| compound | symmetry | case | theory | remark | result |
|---|---|---|---|---|---|
| Ni2Pt | P2/m | +1% biaxial strain in the (001) plane | PET-OMat-S (machine-learned potential) | - | V/N 12.7 A^3/atom |
| BiSbSeTe2 | - | sheet, -3% biaxial strain in its plane | DFT (PBEsol) | - | orientationally averaged effective hole mass (harmonic average) 0.244 m_0; E(ε) − E(0) 15.64 meV/atom; mean normal membrane stress (tension positive) -2.748 N/m |
| Ir3TiO8 | Cmmm | -1% uniaxial strain along [001] | DFT (PBEsol) | - | V/N 10.6 A^3/atom |
| CoKRbO2 | P2_12_12_1 | - | DFT (r2SCAN) | - | net magnetization 0.00 μB/atom |
| ordered Rb0.5Li0.5HO | Pm | - | PBE0@PBE | - | theoretical electronic band gap 5.51 eV |
| lithium bismuthide | P6_3/mmc | - | DFT (r2SCAN) | - | V/N 19.9 A^3/atom |
| NbPCl | P-6m2 | - | PBE+D3(BJ) | - | V/N 18.4 A^3/atom |
| InNbScC | P-6m2 | - | DFT (PBEsol) | - | unit cell dimension a 3.202 angstrom; c 14.71 angstrom; calculated density 6.731 g/cm³; average nearest-neighbor distance ⟨dNN⟩ 2.418 angstrom |
| MoZrN2 | P-3m1 | at 5 GPa | DFT-LDA | - | V/N 10.5 A^3/atom |
| SrAl2Si2 | P-3m1 | - | DFT (r2SCAN) | - | V/N 22.6 A^3/atom |
| ordered Rb0.75Cs0.25Cl0.75I0.25 | Pm-3m | +2% uniaxial strain along [110] | DFT-LDA | - | electron band mass 0.37 m_0 |
| Na2K2OI2 | I4/mmm | - | DFT (PBEsol) | - | single-crystal elastic constant C33 43.80 GPa; single-crystal elastic constant C44 3.67 GPa |
| Fe3Co2Mn | P-3m1 | - | DFT (PBEsol) | - | unit cell dimension a 3.960 angstrom; c 4.846 angstrom; calculated density 8.585 g/cm³; average nearest-neighbor distance ⟨dNN⟩ 2.420 angstrom; shortest Co nearest-neighbour distance 2.418 angstrom; largest Co–ligand distance in the first coordination shell 2.428 angstrom |
| WHfO5 | I4mm | - | DFT (PBEsol) | doubtful | orientationally averaged effective hole mass (harmonic average) 1.556 m_0 |
| antiperovskite GaCo3N | - | - | DFT (PBEsol) | - | density of states N(E) averaged over approximately EF ± 0.2 eV 0.684 states/eV per atom; spin polarization near EF -20.90 %; largest on-site spin moment 0.782 μ_B |
| Ba2NF | P-3m1 | +1.5% biaxial strain in the (0001) plane | HSE06@PBE | - | theoretical electronic band gap 2.48 eV |